Calculated properties

At the MS1 level, monoclinic Sn2VS4Te2 in Cm shows a D(E) averaged from about 0.2 eV below to about 0.2 eV above E_F of 0.295 states/eV per atom.
According to r²SCAN, tetragonal PdCu2Al3 in P4/mmm (+0.8% biaxial strain in the (001) plane) has a D(E) averaged from about 0.2 eV below to about 0.2 eV above E_F of 0.229 states/eV per atom, a ΔE vs. the undeformed cell of 0.847 meV atom⁻¹ and an average in-plane normal stress (+ tensile, − compressive) of 1.341 GPa.
At the HSE level, SrCaAu2Ga2 in P-3m1 (remark: doubtful: the k-mesh, or the interpolation on it, may be too coarse) shows a D(E) averaged from about 0.2 eV below to about 0.2 eV above E_F of 0.418 states/eV per atom.
At the HISS level, tetragonal Ru4ZnGa5 in P4/mmm shows a D(E) averaged from about 0.2 eV below to about 0.2 eV above E_F of 0.234 states/eV per atom.
At the mBEEF level, tetragonal Ba2FeTaO6 in P4/mmm (remark: not the ground state) shows a D(E) averaged from about 0.2 eV below to about 0.2 eV above E_F of 0.156 states/eV per atom and a spin polarization near E_F of -72.45 %.
At the GGA-PBEsol level, Lu2PBi in P4/nmm shows a D(E) averaged from about 0.2 eV below to about 0.2 eV above E_F of 0.201 states/eV per atom.
At the mBEEF level, orthorhombic Al3P2As in Immm shows a D(E) averaged from about 0.2 eV below to about 0.2 eV above E_F of 0.274 states/eV per atom.
According to r²SCAN, trigonal Sc4Sb2BiP in P-3m1 has a D(E) averaged from about 0.2 eV below to about 0.2 eV above E_F of 0.210 states/eV per atom, an arithmetic mean of the Voigt and Reuss shear moduli of 45.26 GPa, an isotropic Young's modulus in the Voigt–Reuss–Hill (VRH) scheme of 113.2 GPa, an elastic stiffness constant C11 of 120.3 GPa, an elastic stiffness constant C12 of 44.93 GPa and an elastic stiffness constant C13 of 55.48 GPa.
At the r²SCAN level, C11b Cr2Al (at 4 GPa) shows a D(E) averaged from about 0.2 eV below to about 0.2 eV above E_F of 0.775 states/eV per atom and a mean magnitude of the group velocity on the Fermi surface of 3.035 10⁵ m/s.
At the mBEEF level, tetragonal CuPtNiGa in P4/nmm shows a D(E) averaged from about 0.2 eV below to about 0.2 eV above E_F of 0.397 states/eV per atom.
According to GGA-PBEsol, Ti2Rh2In in P4/mbm (on the lattice of Ti2Co2In) has a D(E) averaged from about 0.2 eV below to about 0.2 eV above E_F of 0.618 states/eV per atom.
According to mBEEF, rhombohedral Ni3Al4 in R-3m has a D(E) averaged from about 0.2 eV below to about 0.2 eV above E_F of 0.464 states/eV per atom.